{"formula": "MgZnO2", "sg": "R-3m", "case": "-2% uniaxial strain along [1-100]", "xc": "PET-OMAD-S (machine-learned potential)", "remark": "without LO-TO splitting", "maximum zone-center phonon frequency (no LO-TO splitting) [1/cm]": 540}